Crystal, Symmetry, System, Theory, Result
(110)-oriented Ti8N3O2 surface, No. 12, film thickness 15.1 Å, vdW-DF2, density of states within about 0.2 eV of the Fermi level 0.793 states/eV per atom
(10-11)-oriented ε-Fe3Ge surface, -, film thickness 6.0 Å, PBEsol+DMFT, largest lasting moment of a d shell in the paramagnet 2.131 μB; largest instantaneous moment of a d shell 2.515 μB